Computed values

We ran HSE06 hybrid DFT on AlZnY in No. 194 (geometry optimized at the r²SCAN level) and found that its resistivity–mean free path product for transport along a, constant-λ approximation is 15.0 ×10⁻¹⁶ Ω m², its resistivity–mean free path product for transport along c, constant-λ approximation is 21.7 ×10⁻¹⁶ Ω m² and its resistivity scaling figure of merit ρλ (constant-λ approximation, from orientation-averaged σ) is 16.7 ×10⁻¹⁶ Ω m².

When the reaction Ca* + NH3(g) → Ca(NH3)* at a top Ca atom (originally bonded to 7 F) on CaF2(111) (1.52 nm² cell) is calculated with r²SCAN+rVV10 (remark: not checked against measurements), the reaction energy for uptake of the ligand is -0.63 eV.

We ran r2SCAN meta-GGA on beryllium replacing gallium at the prismatic stacking fault on the (11-20) plane in GaN in No. 186 (displacement vector 1/2[1-101], charge state -1) (remark: not checked against measurements) and found that its E_seg at the site nearest the fault plane, negative for binding is -0.073 eV.

We ran PBEsol at r²SCAN's lattice on the As_Si-O_i complex in α-quartz SiO2 (C1-symmetric defect with net charge 0) and found that its O–As bond length at the defect is 1.717 Å.

We ran optB86b-vdW on an antiparallel bilayer of SnSe2 in AbC AcB stacking (at +2% biaxial strain, sites lettered from the bottom, anions in capitals) (remark: not checked against measurements) and found that its valence-band maximum (VBM) vs. vacuum above the slab is -6.156 eV and its energy of the conduction band bottom with the top-side vacuum level set to zero is -5.554 eV.

When the aqueous conversion of [InF2(OH)(H2O)3] (octahedral, singlet) to [InF2(OH)(H2O)2] (trigonal bipyramidal, singlet) (balanced by liquid water) is calculated with ωB97M-V/SMD//B3LYP-D4 with no outer waters (remark: not checked against measurements), the standard Gibbs energy change at 25 °C is 9.6 kJ mol⁻¹.

We ran rev-vdW-DF2 on the reaction Rh(CH2CHCHCH2)(Cp)* + O* → Rh(cyclo[CCHCHCHCH])(CH2CHCHCH2)* + OH* on Rh(211) (remark: this method puts whole depositions too far uphill) and found that its ΔE_rxn (species adsorbed separately) is -1.10 eV.

We ran r²SCAN ΔSCF on r²SCAN+rVV10 geometries on an F atom (bonded to Ru of the surface; one of 3 alike) of reacted ClF3 (split into Cl (on Ru) and 3 × F (on Ru)) on Ru(0001)-(2×2) with 0.25 ML of O in hcp sites (at a coverage of 0.99/nm²) (remark: its lab check passed, but had no case like this; other products may be lower) and found that its Fermi-referenced F 1s XPS binding energy calibrated to a single measured peak is 681.97 eV.